BEEF-vdW predicts that Al-site Ge (Ge_Al) (site 2 of 6) in Re4Al11 (P-1) (doped with 4.55% germanium) has a density of states within about 0.4 eV of the Fermi energy of 0.203 states/eV per atom.
r2SCAN+D3(BJ) gives neutral antisite Al on the P sublattice (Al_P) (site 1 of 2) in Al3NP2 (P6_3mc) (vs. pure elements, 48 atoms/cell) (remark: doubtful) a defect formation enthalpy ΔHf of 4.24 eV.
r2SCAN predicts that wadsleyite (Mg2SiO4) has a ΔEf of -3.09 eV atom⁻¹. As measured, Mg2SiO4 (Imma) has a formation enthalpy of -2142 kJ/mol (β, 298 K, assessed from calorimetry and phase equilibria).
r2SCAN predicts that Pt substituting for Rh in ScRhSi3 (Cmmm) (10% Pt) has an a-axis lattice constant of 3.949 Å, a b of 21.45 Å, a lattice constant c of 3.908 Å, an average of the 5 shortest interatomic distances from the doping site of 2.372 Å and a relative change in volume per atom of 0.247 %.
GW (G0W0 from r2SCAN) predicts that the (010) surface of InGaP2 (Pmc21) (13.9 Å film) has a calculated minimum direct band gap of 2.231 eV. Experiment gives bulk Ga0.5In0.5P (alloy, F-43m) a band gap of 1.98 eV.
HSEsol predicts that a sheet of SnPS3 (R-3) (1 layer) has a VBM depth below vacuum of 6.23 eV.
PBEsol predicts that the (11-20) surface of Ge5SSe3Te (R3m) (5.9 Å film) has a VBM depth below vacuum of 4.81 eV.
BLYP gives In-site Tl (Tl_In) (next to 12 In) in ordered In0.875Al0.125 (Fm-3m) (1 of 28 replaced) (remark: doubtful) a density of states within about 0.4 eV of the Fermi energy of 0.583 states/eV per atom.
LAK predicts that NbTeS (P2/m) (remark: doubtful: it includes the strain energy of another functional's geometry) has a ΔE_mix vs. P-3m1 NbTe2 and P-3m1 NbS2 of -10.78 meV/atom.
PBEsol predicts that the (100) surface of LaFeSi3 (I4mm) (4.1 Å film) has a calculated E_gap of 0.00 eV.
r2SCAN gives CoSnF6(10-10) (R-3) (6.0 Å thick film) a magnetization M of 0.38 μB/atom.
PBEsol gives Ba-site Lu (Lu_Ba) (6-fold site) in Ba3MoO6 (C2/m) (1 of 12 replaced) a ΔE_sub of -2.24 eV.
HSE06 gives B-site Pt (Pt_B) in zinc-blende BP (1 of 27 replaced) (remark: doubtful: it includes the strain energy of another functional's geometry) a ΔE_sub of 3.66 eV.
r2SCAN+rVV10 gives Na4TlI5(100) (Immm) (9.1 Å thick film) a conduction band minimum below the vacuum level of 1.95 eV.
r2SCAN+SOC predicts that SrNiCuGa (R3m) has a density of states within about 0.4 eV of the Fermi energy of 0.530 states/eV per atom.
r2SCAN predicts that Lu substituting for Y in SrYIr4 (F-43m) (1 in 4) has an a-axis lattice constant of 7.604 Å, an average of the 16 shortest interatomic distances from the doping site of 3.170 Å and a relative change in volume per atom of -0.348 %.